Calculated properties

a Ga vacancy near the interface of pseudomorphic In0.5Ga0.5As on InP(001), 2.3 Å into the In0.5Ga0.5As from interface 1, at a site bonded to 4 As, Fermi level at the VBM of In0.5Ga0.5As, against α-Ga by HSE06 (remark: one site in one model; a hybrid's energy for a metal is a doubtful reference; not checked against measurements) → formation energy, charge state -2 4.28 eV, formation energy, charge state -3 4.85 eV
adsorbed CH$_{2}$CHCHN(CH$_{2}$)CH$_{2}$ on Si-terminated NiSi$_{2}$(111) carrying 7.8 pre-adsorbed O per nm², 1.15 nm² surface supercell by rev-vdW-DF2 (remark: this method missed its lab check on clean surfaces; the surface itself rearranges; the layer rearranges into a lower form than its reference; an adsorbed state may be short-lived; the search may have missed a lower arrangement of the layer; may include a further rebuilding of the surface) → energy of formation from CH$_{4}$(g), NH$_{3}$(g) and H$_{2}$(g) 5.08 eV, change in E$_{ads}$ with respect to the pristine surface (positive = less strongly bound) 0.15 eV
N adatom on acetylacetonate-covered Rh(111) (1.9 ligands nm⁻²), 1.57 nm² cell, acac: acetylacetonate by optB88-vdW//rev-vdW-DF2 (remark: the same calculation in rev-vdW-DF2 missed its lab check on clean surfaces) → E$_{f}$ (vs. NH$_{3}$(g), H$_{2}$(g)) 0.35 eV
H interstitial near the Si(110) interface with SiO$_{2}$, 4.4 Å from interface 1 on the amorphous SiO$_{2}$ side, Fermi level at the Si VBM, H$_{2}$ molecules as reference, 1 O neighbours (q = +1), 1 Si neighbours (q = -1) by HSE06 (remark: one site in one model; its rebonding leaves an atom further out short of a bond; not checked against measurements) → formation energy, charge state -1 1.89 eV
cyclo[CH$_{2}$CH$_{2}$CH$_{2}$CHCH$_{2}$CH$_{2}$CHCH] adsorbed on Al/Cu-terminated θ-CuAl$_{2}$(101) by RPBE//rev-vdW-DF2 (remark: the same calculation in rev-vdW-DF2 missed its lab check) → E$_{f}$ (vs. CH$_{4}$(g), H$_{2}$(g)) 8.84 eV
interstitial nitrogen near the interface between amorphous HfO$_{2}$ and the underlying amorphous InGaZn$_{4}$O$_{7}$, 0.6 Å into the amorphous HfO2 from interface 2, bonded to 3 O at charge +5, bonded to 1 Hf + 1 In + 1 O + 1 Zn at charge -1, Fermi level at the VBM of amorphous InGaZn4O7, against N2 molecules by HISS (remark: one site in one model; includes a wider rearrangement of the stack; not checked against measurements) → formation energy, charge state +1 0.93 eV, formation energy, charge state 0 3.80 eV
OOH adsorbed on Ru(0001) with a precoverage of 5.9 C$_{2}$H$_{5}$ nm⁻², 1.02 nm² surface supercell by rev-vdW-DF2 (remark: this method missed its lab check on clean surfaces; an adsorbed state may be short-lived) → E$_{f}$ (vs. H$_{2}$O(g), H$_{2}$(g)) 3.34 eV
Hf-site Ga near the a-HfO$_{2}$/a-InGaZnO$_{4}$ interface, 5.9 Å into the amorphous HfO2 from interface 2, at a site bonded to 7 O, Fermi level at the VBM of amorphous InGaZnO4, against α-Ga and hcp Hf by r2SCAN (remark: one site in one model; not checked against measurements) → formation energy, charge state +1 6.37 eV, formation energy, charge state 0 7.28 eV, formation energy, charge state -1 7.64 eV